DFT results

Task: estimate the transition-state theory on optB88-vdW//r2SCAN+rVV10 result for the reaction Ru(dmbd)(CO)3 → C9H9O3Ru* + H* (by C-H scission; Ru(dmbd)(CO)3 = tricarbonyl(2,3-dimethylbutadiene)ruthenium) at a full inhibitor layer of acetylacetone (enol) (bound by Hacac → C5H7O2* + ½ H2; 2.5 per nm²) on bare Ru(0001) (1.57 nm² cell, gas at 10 Pa) (remark: not checked against measurements; a product has no bond to the surface, and might desorb; an unconfirmed saddle; its electronic state is in doubt; with estimated vibrations).
Answer: log10(k_−1/s⁻¹) for the reverse step at 250 °C 5.8

Task: estimate the transition-state theory on optB88-vdW//r2SCAN+rVV10 result for the reaction ZrCp(NMe2)3 → C11H22N3Zr* + H* (by C-H scission; ZrCp(NMe2)3 = (cyclopentadienyl)tris(dimethylamido)zirconium) at a full inhibitor layer of aniline (bound by aniline → C6H6N* + ½ H2; 2.0 per nm²) on bare (110) face of tungsten (1.48 nm² surface unit cell, gas-phase pressure of 10 Pa) (remark: not checked against measurements; with estimated vibrations).
Answer: log10(k_−1/s⁻¹) for the reverse step at 250 °C 6.2 and log10 of the reaction probability per impingement at T = 250 °C -5.6

Q: What does transition-state theory on r2SCAN+rVV10 give for the reaction O-H* + WF6 → O-WF5* + HF on TiN(111) covered by a complete O layer continuing the N sublattice, with H on one third of the O atoms (0.93 nm² surface unit cell, gas-phase pressure of 10 Pa) (remark: this method missed its lab check on sticking probabilities)?
A: The log10(k_−1/s⁻¹) for the reverse step at 250 °C is 9.5 and the log10 of the reaction probability per impingement at T = 250 °C is -1.0.